amorphous SiO2 slab bearing 4.1 OH per square nanometer of surface, band of the antisymmetric C-H stretch of CH3 bonded to N (mixed with the symmetric C-H stretch of CH3 bonded to C; the lower in wavenumber of 2 such; one mode per cell) at the reacting site after the step O-H* + (O)2Hf(NEtMe)2* → (O)3Hf(NEtMe)* + HNEtMe (earlier: Hf(NEtMe)4 binds at O-H and loses NEtMe as HNEtMe, then the grafted group loses NEtMe as HNEtMe to another O-H), 1.5 nm² cell by rev-vdW-DF2 (remark: not checked against measurements; one small patch, and a learned potential made the glass; the product may have lower forms) -> I_IR per cell (E ⊥ surface) 0.1 km/mol